With GGA-PBEsol, we obtain for tetragonal Ru2MoTi [P4/mmm] a density of electronic states g(E) within roughly 0.2 eV on either side of the Fermi level of 0.764 states/eV per atom and a mean carrier speed at the Fermi energy of 4.357 10⁵ m/s.
Calculations on Sn4CGe3 [Amm2] with GGA-PBE yield a density of electronic states g(E) within roughly 0.2 eV on either side of the Fermi level of 0.172 states/eV per atom.
Calculations on cubic perovskite strontium molybdate(IV) with GGA-PBE yield a density of electronic states g(E) within roughly 0.2 eV on either side of the Fermi level of 0.356 states/eV per atom.
Calculations on cubic NbCsS3 [Pm-3m] with vdW-DF-cx yield a density of electronic states g(E) within roughly 0.2 eV on either side of the Fermi level of 0.414 states/eV per atom.
Calculations on cubic Pb2RuLi [Fm-3m] with MS2 yield a density of electronic states g(E) within roughly 0.2 eV on either side of the Fermi level of 0.460 states/eV per atom and a mean carrier speed at the Fermi energy of 5.197 10⁵ m/s.
Calculations on cubic ReBaO3 [Pm-3m] ((111) biaxial strain, ε∥ = +1.5%, ε⊥ = 0) with GGA-PBE yield a density of electronic states g(E) within roughly 0.2 eV on either side of the Fermi level of 0.639 states/eV per atom, an E(ε) − E(0) of 7.456 meV/atom and an average in-plane normal stress (+ tensile, − compressive) of 5.948 GPa.
With DFT-LDA, we obtain for rhombohedral TiCe [R-3m] a density of electronic states g(E) within roughly 0.2 eV on either side of the Fermi level of 2.609 states/eV per atom and a mean carrier speed at the Fermi energy of 2.357 10⁵ m/s.
With PW91, we obtain for tetragonal titanium disilicide [I4/mmm] a density of electronic states g(E) within roughly 0.2 eV on either side of the Fermi level of 0.765 states/eV per atom and a mean carrier speed at the Fermi energy of 4.352 10⁵ m/s.